1. one Zr atom on free-standing pristine monolayer InSe: r2SCAN+rVV10 (remark: not checked against measurements; may not be converged; a trap on the path costs more to leave; the highest hop lies on one face, not in the crossing; this method shows no barrier at that structure) barrier to pass through the sheet from where it lands -0.05 eV
2. h-BN monolayer (free-standing) with a four-atom hole from one N and its three neighbours, 6 rim atoms swapped for O, plus one S atom: r2SCAN+rVV10 (remark: r2SCAN+rVV10 missed the one such barrier measured; a lower path may be missing; the atom probably desorbs more easily than it passes) barrier to pass through the sheet from where it lands 0.89 eV
3. Ga adatom on a free-standing 1T-ZrS2 monolayer with a nearest-neighbour S divacancy across the layer, one vacancy in the top and one in the bottom face: rev-vdW-DF2 on r2SCAN+rVV10 geometries (remark: not checked against measurements; may not be converged; the empty opening is metastable; assumes that the spin changes freely) barrier to pass through the sheet from where it lands 0.67 eV
4. single V atom on free-standing monolayer 1H-TaS2 with one S of the top layer substituted by O: RPBE on rev-vdW-DF2 geometries (remark: not checked against measurements) barrier to pass through the sheet from where it lands (from above) 2.73 eV, barrier to pass through the sheet from where it lands (from below) 2.57 eV
5. one Si atom on free-standing pristine monolayer 1H-WS2: r2SCAN+rVV10 (remark: r2SCAN+rVV10 missed the one such barrier measured; bonds of the sheet break open; the atom probably desorbs more easily than it passes; assumes that the spin changes freely) barrier to pass through the sheet from where it lands 3.28 eV
6. one Pb atom on free-standing graphene with a six-atom hole (one ring) whose 6 rim atoms each carry one F: RPBE on r2SCAN+rVV10 geometries (remark: not checked against measurements; a trap on the path costs more to leave) barrier to pass through the sheet from where it lands 0.78 eV
7. one Cs atom on suspended graphene with a V2 defect whose 4 dangling-bond atoms are exchanged alternately for N and O: RPBE on r2SCAN+rVV10 geometries (remark: not checked against measurements) barrier to pass through the sheet from where it lands 5.91 eV
8. one Pb atom on free-standing monolayer 1H-MoTe2 with O in place of one Te of the upper face: r2SCAN+rVV10 (remark: not checked against measurements; the saddle is unconfirmed; assumes that the spin changes freely) barrier to pass through the sheet from where it lands (from above) 2.95 eV, barrier to pass through the sheet from where it lands (from below) 2.62 eV